First-principles data

Crystal; Case; Theory; Maximum local spin moment [μ_B]
LiCeCu2P2; (11-20) film, about 8 Å thick; HSE06; 0.975